DFT results

Within rev-vdW-DF2, CH3N(CH2)CHC(CH2)O on Ni-terminated delta-Ni2Si(100) (axes b < a < c) is found to have a net Bader charge on the adsorbate of -0.80 e, a work function change on adsorption (one adsorbate per 1.05 nm²) of -0.87 eV and a highest harmonic wavenumber of the adsorbate of 3097 cm-1.
RuCl(CO)3 adsorbed on Ru(0001) was studied in rev-vdW-DF2, where its net Bader charge on the adsorbate equals -1.14 e, its work function change on adsorption (one adsorbate per 1.02 nm²) equals 0.52 eV and its highest harmonic wavenumber of the adsorbate equals 1799 cm-1.
atomic S adsorbed on bare NiSi(010), in the setting Pnma, whose b is the shortest axis (at an adsorbate coverage of 0.89 per square nanometre) was studied in r²SCAN+rVV10 (remark: the thin slab distorts; the surface is metastable, as it has a lower form; a bond of the surface opens), where its net Bader charge on the adsorbate equals -1.16 e, its work function change on adsorption equals 0.15 eV and its magnitude of the adsorbate's Hirshfeld spin moment equals 0.00 μB.
Within r²SCAN+rVV10, CHF3 adsorbed on monolayer WSe2 (freestanding) (adsorbed without dissociation, 0.66/nm²) is found to have a net Bader charge on the adsorbate of -0.02 e and a vacuum level shift on adsorption of 0.19 eV.
acac adsorbed on Al/Ni-terminated NiAl(110) precovered with 6.4 O per nm² (0.94 nm² cell, acac: acetylacetonate) was studied in rev-vdW-DF2 (remark: the search may have missed a lower arrangement of the layer), where its net Bader charge on the adsorbate equals -1.07 e, its work function change on adsorption equals -1.63 eV and its highest harmonic wavenumber of the adsorbate equals 3116 cm-1.
BuSH adsorbed on bare Mo(110) (adsorbed without dissociation, 0.89/nm²) was studied in r²SCAN+rVV10 (remark: at best metastable, as a reacted form is lower in r2SCAN+rVV10), where its net Bader charge on the adsorbate equals -0.24 e and its work function change on adsorption equals -0.96 eV.
CH2 on Si-terminated RhSi(011) in the MnP structure, indexed with b < a < c was studied in rev-vdW-DF2, where its net Bader charge on the adsorbate equals -0.82 e, its work function change on adsorption (one adsorbate per 1.58 nm²) equals -0.03 eV and its highest harmonic wavenumber of the adsorbate equals 3080 cm-1.
Rh(CH2CHCH2)3 on Rh(111) with 12.7 preadsorbed H atoms per nm² (1.57 nm² of surface per periodic cell) was studied in rev-vdW-DF2, where its net Bader charge on the adsorbate equals 0.31 e, its work function change on adsorption equals -1.59 eV and its highest harmonic wavenumber of the adsorbate equals 3143 cm-1.